Simulation summary

compound	space group	theory	result
tetragonal CrMn₂Pd₉	No. 123	r2SCAN	mean Bader basin volume V_Bader of Cr 10.7 Å³; mean Bader basin volume V_Bader of Mn 10.8 Å³; mean Bader basin volume V_Bader of Pd 16.2 Å³
hexagonal Ti₄InBiN₂	No. 187	r2SCAN	real part ε_1 of the complex permittivity for 633 nm light -2.8; imaginary dielectric function ε_2(633 nm) 19
trigonal CsMn₂SnBr₈	No. 147	r2SCAN+U+rVV10	avg. Bader charge (Cs) 0.87 e; avg. Bader charge (Mn) 1.30 e; avg. Bader charge (Sn) 1.43 e; avg. Bader charge (Br) -0.61 e
Hf4ZnC2	Cmcm	r2SCAN	real part ε_1 of the complex permittivity for 633 nm light 1.9; imaginary dielectric function ε_2(633 nm) 12
rhombohedral BaSr₂Al₉	No. 166	r2SCAN	electric field gradient V_zz at Ba 5.36 ×10²¹ V/m²; asymmetry parameter η of the Ba EFG tensor 0.00; magnitude of C_Q(Ba) 30.6 MHz; highest ν_NQR(Ba) 15.3 MHz; electric field gradient V_zz at Sr 0.57 ×10²¹ V/m²; asymmetry parameter η of the Sr EFG tensor 0.00
monoclinic C₁₁H₂₀N₂O	No. 4	r2SCAN+rVV10	computed minimum direct band gap 4.91 eV
NiAuSe4	P2/m	HSE06	computed band gap 0.00 eV
orthorhombic BaCaSn₂O₆	No. 31	r2SCAN	magnitude of C_Q(Ca) 1.49 MHz; highest ν_NQR(Ca) 0.316 MHz; electric field gradient V_zz at Sn 1.49 ×10²¹ V/m²; asymmetry parameter η of the Sn EFG tensor 0.45
orthorhombic Rb₂GaB₅O₁₀·4H₂O	No. 20	r2SCAN + spin-orbit coupling	spin-splitting energy ΔE (VB) 0.00 meV; spin splitting of the conduction band 0.00 meV
Pb2MnNpO6	P21/c	r2SCAN+U	μ_0M 0.49 T
orthorhombic WMo₂NiB₃	No. 63	r2SCAN	shear modulus G 205 GPa; Young's modulus 510 GPa; Poisson ratio 0.24; crystal density 10.8 g/cm3; B 329 GPa; universal anisotropy index A^U 0.12
BaSrAg2Te2F2	P4mm	HSE06	computed band gap 2.29 eV
tetragonal K₂BaTa₂O₇	No. 139	r2SCAN	electron effective mass in the ab plane 0.32 mₑ
monoclinic LaIrC₂	No. 9	r2SCAN	volume per atom 15.2 A^3/atom
monoclinic HfTiPd₄	No. 12	r2SCAN	Fermi-level density of states 0.50 per eV per atom
cubic Nd₄MgIr	No. 216	r2SCAN	σ_abs/V for a small spherical nanoparticle in water at λ = 400–700 nm 17 μm²/μm³; σ_abs/V for a small spherical nanoparticle in water at λ = 700–1350 nm 5.0 μm²/μm³